Computed values

| Formula | Symmetry | Case | Theory | Remark | Result | experiment |
|---|---|---|---|---|---|---|
| orthorhombic digallium pentatelluride | #36 | two-dimensional (2D) nanosheet, 1 monolayer | rev-vdW-DF2 | - | IP 5.08 eV | - |
| tetragonal Ir<sub>4</sub>Ru<sub>5</sub> | #139 | - | AM05 | doubtful: it includes the strain energy of another functional's geometry | ΔE<sub>f</sub> -0.01 eV/atom | - |
| Mg2Cd3S4Se | Imm2 | Te substituting for S (site 2 of 4), 1 in 20 | PBEsol | - | ΔE<sub>sub</sub> 0.75 eV | - |
| tetragonal dizirconium silicide | #140 | Na<sub>Si</sub>, site fraction 1/8 | MS1 | - | DOS near E<sub>F</sub> (about ±0.4 eV) 0.624 states/eV per atom | - |
| cubic thallium astatide | #225 | - | PBEsol+SOC | - | V/N 42.0 Å3/atom | - |
| MnAgIn2Se2S2 | Fmm2 | - | vdW-DF2 | doubtful: it includes the strain energy of another functional's geometry | ΔE<sub>f</sub> -0.46 eV/atom | - |
| monoclinic TaMo<sub>4</sub>Si<sub>3</sub> | #15 | neutral V<sub>Si</sub> (next to 8 Mo and 2 Si), 32-atom cell, chemical potentials of the pure elements | r2SCAN+SOC | doubtful: it includes the strain energy of another functional's geometry | defect formation enthalpy ΔH<sub>f</sub> 2.45 eV | - |
| monoclinic Ta<sub>4</sub>CN(010) surface | #12 | 6.2 Å thick | PBEsol | - | work function Φ 3.75 eV | - |
| Au2AgIn | I-4m2 | (100) surface, 10.2 Å film | PET-OMAD-S (machine-learned potential) | - | γ<sub>surf</sub> 1.03 J/m2 | - |
| tetragonal Ti<sub>2</sub>Ag(100) surface | #139 | 5.8 Å thick | HSEsol | - | work function Φ 3.60 eV | - |
| tetragonal magnesium germanium phosphide | #122 | Ni<sub>Ge</sub>, site fraction 1/8 | r²SCAN | - | a 5.781 Å; unit-cell parameter c 10.38 Å; average distance from the dopant site to its 4 nearest neighbors 2.200 Å; change in average atomic volume -1.377 % | - |
| tetragonal GaAlAsSb | #115 | neutral As<sub>Ga</sub>, simulation box of 32 atoms | r²SCAN | - | mean radial displacement of the defect's first coordination shell (positive outward) 0.124 Å; displacement d<sub>max</sub> of the most displaced host atom 0.153 Å | - |
| rhombohedral HgZn<sub>4</sub>S<sub>4</sub>Se | #160 | Ga<sub>Hg</sub>, site fraction 1/4 | r2SCAN+D4 | doubtful: the moment doesn't fit the electron count, so bands are partly filled on this k-mesh | calculated max. energy gap near E<sub>F</sub> 1.343 eV; calculated E<sub>LUMO</sub> − E<sub>HOMO</sub> 0.000 eV | - |
| tetragonal AgCd<sub>2</sub>AlTe<sub>4</sub> | #121 | - | PBEsol | - | single-crystal elastic constant C33 57.02 GPa; single-crystal elastic constant C44 21.40 GPa; max. Γ phonon freq. (computed cell) 297.6 cm-1; Poisson's ratio (Voigt–Reuss–Hill average) 0.346; longitudinal sound speed in the polycrystalline material 3.424 km/s; transverse sound velocity v<sub>t</sub> of the polycrystalline aggregate 1.661 km/s | - |
| tetragonal Li<sub>2</sub>Ag<sub>2</sub>TiS<sub>4</sub> | #121 | substitutional vanadium impurity at the titanium site, site fraction 1/4 | PET-OMat-S (machine-learned potential) | - | ΔE<sub>sub</sub> 1.68 eV | - |
| tetragonal Hf<sub>3</sub>Zr<sub>2</sub>CN<sub>4</sub>(110) surface | #107 | 4.5 Å thick | r²SCAN | - | calculated band gap 0.00 eV | - |
| trigonal CaPdSeO<sub>6</sub>(11-20) surface | #149 | 7.5 Å thick | r²SCAN | - | E<sub>vac</sub> − E<sub>CBM</sub> 6.03 eV | - |
| palmierite-type Ba<sub>3</sub>Nb<sub>2</sub>O<sub>8</sub> | #166 | Sn<sub>Nb</sub>, site fraction 1/4 | AM05 | - | total magnetization of the cell 1 μB; largest single-site spin moment (m<sub>max</sub>) 0.223 μB | - |
| cubic trinickel silicide(311) surface | #221 | 4.2 Å thick | LDA | - | calculated band gap 0.00 eV | bulk Ni3Si (Pm-3m): band gap = 0 eV (metallic, no gap) |
| monoclinic AuAsTe<sub>4</sub> | #12 | - | PBEsol | - | bulk modulus K 71 GPa | - |
| orthorhombic perovskite zinc metagermanate(100) surface | - | 10.1 Å thick | LDA | - | calculated band gap 1.65 eV | - |
| rhombohedral Co<sub>3</sub>NiCu<sub>3</sub>(11-20) surface | #160 | 4.9 Å thick | r²SCAN | - | mean nearest-neighbor separation 2.382 Å; slab thickness between the outermost nuclei 3.634 Å; shortest interatomic distance 2.354 Å | - |
| orthorhombic HfTi<sub>2</sub>Sb(001) surface | #63 | 7.8 Å thick | r2SCAN+D3(BJ)-ATM | - | DOS near E<sub>F</sub> (about ±0.2 eV) 1.211 states/eV per atom | - |
| rhombohedral Cs<sub>3</sub>Rb<sub>2</sub>CuSb<sub>2</sub>(11-20) surface | #166 | 12.5 Å thick | HSE06 | - | calculated E<sub>g</sub>^dir 0.790 eV | - |